r2SCAN meta-GGA gives Si substituting for Ge in SrCuPtGe2 [I-4m2] (1 in 10) a density of electronic states g(E) within roughly 0.4 eV on either side of the Fermi level of 0.432 states/eV per atom.
DFT-LDA gives a nickel-for-iron substitution (site 2 of 2) in Fe<sub>2</sub>CoPt<sub>3</sub> [P4/mmm] (25% Ni) a density of electronic states g(E) within roughly 0.4 eV on either side of the Fermi level of 1.215 states/eV per atom, a spin polarization near E<sub>F</sub> of -34.68 %, a net spin magnetisation per cell of 14.66 Bohr magnetons and a highest spin magnetic moment among all atomic sites of 2.790 Bohr magnetons.
DFT-LDA gives Li substituting for Ga (site 2 of 2) in Ag12Ga3Sn [P4/mmm] (1 in 6) (remark: doubtful: the k-mesh, or the interpolation on it, may be too coarse) a density of electronic states g(E) within roughly 0.4 eV on either side of the Fermi level of 0.336 states/eV per atom.
SCAN gives a molybdenum-for-silicon substitution in FeSi<sub>2</sub> [P4/mmm] (1 in 16) a density of electronic states g(E) within roughly 0.4 eV on either side of the Fermi level of 0.396 states/eV per atom.
N12 predicts that Ru substituting for Co in inverse Heusler Mn2CoGa [F-43m] (1 in 8) (remark: doubtful) has a density of electronic states g(E) within roughly 0.4 eV on either side of the Fermi level of 0.634 states/eV per atom, a spin polarization near E<sub>F</sub> of 59.96 %, a net spin magnetisation per cell of 15.38 Bohr magnetons and a highest spin magnetic moment among all atomic sites of 2.474 Bohr magnetons.
r2SCAN meta-GGA gives Ti2Ni-type Hf<sub>2</sub>Rh a density of electronic states g(E) within roughly 0.4 eV on either side of the Fermi level of 0.810 states/eV per atom.
DFT (PBEsol) predicts that neutral interstitial nitrogen in CaYTeSe [R3m] (28-atom cell) has a density of electronic states g(E) within roughly 0.4 eV on either side of the Fermi level of 0.290 states/eV per atom.
r2SCAN meta-GGA gives a neutral nickel vacancy in IrNiCu<sub>2</sub>Al<sub>4</sub> [Cmm2] (32-atom cell) a density of electronic states g(E) within roughly 0.4 eV on either side of the Fermi level of 0.279 states/eV per atom.